C₆H₁₂N₂O₈ [P2₁/c, no. 14] was studied in r²SCAN+SOC, where its valence spin splitting equals 0.00 meV, its valence spin splitting coefficient α equals 0.00 eV Å, its conduction spin splitting equals 0.00 meV and its conduction spin splitting coefficient α equals 0.00 eV Å.
Within r²SCAN+SOC, Bi₂₅GaO₃₉ [P1, no. 1] is found to have a valence spin splitting of 0.00 meV, a valence spin splitting coefficient α of 0.08 eV Å, a conduction spin splitting of 140 meV and a conduction spin splitting coefficient α of 0.60 eV Å.
Na₃Ag₃ZnF₈ [R3̄m, no. 166] was studied in r²SCAN+SOC, where its valence spin splitting equals 0.00 meV, its valence spin splitting coefficient α equals 0.00 eV Å, its conduction spin splitting equals 0.00 meV and its conduction spin splitting coefficient α equals 0.00 eV Å.
CsRb2ScCl6 [P21/c] was studied in r²SCAN+SOC, where its valence spin splitting equals 0.00 meV, its valence spin splitting coefficient α equals 0.00 eV Å, its conduction spin splitting equals 0.00 meV and its conduction spin splitting coefficient α equals 0.00 eV Å.
Within r²SCAN+SOC, C₇H₇FN₂S [P2₁/c, no. 14] is found to have a valence spin splitting of 0.00 meV, a valence spin splitting coefficient α of 0.00 eV Å, a conduction spin splitting of 0.00 meV and a conduction spin splitting coefficient α of 0.00 eV Å.
Within r²SCAN+SOC, potassium dimolybdate (K₂Mo₂O₇) [P1̄, no. 2] is found to have a valence spin splitting of 0.00 meV, a valence spin splitting coefficient α of 0.00 eV Å, a conduction spin splitting of 0.00 meV and a conduction spin splitting coefficient α of 0.00 eV Å.
Within r²SCAN+SOC, KAgSc2Br8 [P2/m] is found to have a valence spin splitting of 0.00 meV, a valence spin splitting coefficient α of 0.00 eV Å, a conduction spin splitting of 0.00 meV and a conduction spin splitting coefficient α of 0.00 eV Å.
Within r²SCAN+SOC, ScInSe2 [R-3m] is found to have a valence spin splitting of 0.00 meV, a valence spin splitting coefficient α of 0.00 eV Å, a conduction spin splitting of 0.00 meV and a conduction spin splitting coefficient α of 0.00 eV Å.
Within r²SCAN+SOC, magnesium silicon phosphide (MgSiP₂) [Pna2₁, no. 33] is found to have a valence spin splitting of 0.00 meV, a valence spin splitting coefficient α of 0.06 eV Å and a conduction spin splitting of 0.00 meV.
Within r²SCAN+SOC, LaSiF₇ [P2₁/c, no. 14] is found to have a valence spin splitting of 0.00 meV, a valence spin splitting coefficient α of 0.00 eV Å, a conduction spin splitting of 0.00 meV and a conduction spin splitting coefficient α of 0.00 eV Å.
TlAcUO₆ [P3̄1c, no. 163] was studied in r²SCAN+SOC, where its valence spin splitting equals 0.00 meV, its valence spin splitting coefficient α equals 0.00 eV Å, its conduction spin splitting equals 0.00 meV and its conduction spin splitting coefficient α equals 0.00 eV Å.
Within r²SCAN+SOC, SrGa₂(SeO₃)₄ [P1̄, no. 2] is found to have a valence spin splitting of 0.00 meV, a valence spin splitting coefficient α of 0.00 eV Å, a conduction spin splitting of 0.00 meV and a conduction spin splitting coefficient α of 0.00 eV Å.
Within r²SCAN+SOC, La₃TiO₄Cl₅ [Pnma, no. 62] is found to have a valence spin splitting of 0.00 meV, a valence spin splitting coefficient α of 0.00 eV Å, a conduction spin splitting of 0.00 meV and a conduction spin splitting coefficient α of 0.00 eV Å.
Within r²SCAN+SOC, K₂ZnSi₄O₁₀ [P2₁2₁2₁, no. 19] is found to have a valence spin splitting of 1 meV and a conduction spin splitting of 0.00 meV.
NaCuZrSeS₂ [Cmcm, no. 63] was studied in r²SCAN+SOC, where its valence spin splitting equals 0.00 meV, its valence spin splitting coefficient α equals 0.00 eV Å, its conduction spin splitting equals 0.00 meV and its conduction spin splitting coefficient α equals 0.00 eV Å.
MgIn6Cl8 [R-3] was studied in r²SCAN+SOC, where its valence spin splitting equals 0.00 meV, its valence spin splitting coefficient α equals 0.00 eV Å, its conduction spin splitting equals 0.00 meV and its conduction spin splitting coefficient α equals 0.00 eV Å.